First-principles data

| compound | space group | method | remark | magnetic moment [μB per atom] |
|---|---|---|---|---|
| Mo₂ReTc | #40 | r2SCAN | - | 0.00 |
| InAlCl6 | C2 | r2SCAN+rVV10 | - | 0.00 |
| NaNb2CS2 | P-3m1 | r2SCAN | - | 0.00 |
| vacancy-ordered double perovskite rubidium hexabromopalladate | - | optB86b-vdW | - | 0.00 |
| Mg₂HgSb₂ | #156 | r2SCAN+rVV10 | - | 0.00 |
| LiY₂MgRh₈ | #115 | r2SCAN | - | 0.00 |
| NiIrBe₂ | #225 | r2SCAN | - | 0.00 |
| HfPI | Pmmn | r2SCAN+D4 | - | 0.00 |
| BaAgSF | #129 | r2SCAN+rVV10 | - | 0.00 |
| strontium chlorite | #8 | r2SCAN | - | 0.00 |
| BeZn2AsP | R3m | r2SCAN | - | 0.00 |
| Th₃In₅ | #63 | PBE | - | 0.00 |
| beta-LiAsSe₂ | - | r2SCAN+rVV10 | - | 0.00 |
| LiCaScN₂ | #156 | r2SCAN+rVV10 | - | 0.00 |
| HgGa₃ | #166 | r2SCAN+rVV10 | - | 0.00 |
| InSe | I-42d | r2SCAN | - | 0.00 |
| ScBeC | #187 | r2SCAN | - | 0.00 |
| Hg₂W₂TeSe₃ | #156 | r2SCAN+rVV10 | - | 0.00 |
| MgZrSe₂ | #194 | r2SCAN | - | 0.00 |
| Li₂CuIn | #216 | r2SCAN | - | 0.00 |
| Ni2In-type barium hydride | - | r2SCAN+rVV10 | - | 0.00 |
| NaSr₄Nb₃O₁₂ | #148 | r2SCAN | - | 0.00 |
| Nb₇B₄C₄ | #71 | r2SCAN+rVV10 | - | 0.00 |
| rhodium monohydride | #131 | PBEsol | the magnetic order is undecided | 0.18 |